additional Br atom in a-Ta2N, in one cell, at the highest saddle of the easiest endless path, with nearby atoms Ta 2.47, Ta 2.51, Ta 2.52, Ta 2.56, Ta 2.58, Ta 2.76 Å away, without zero-point energy | PBEsol on rescaled r2SCAN geometries (remark: not checked against measurements; a site's energy may be too low, if the glass itself settled; a most stable site has a host atom moved to another place, and a lower one may have been missed; for H in metallic glasses such barriers are mostly above the measured ones; a learned potential made the glass) | E_a for diffusion: 4.33 eV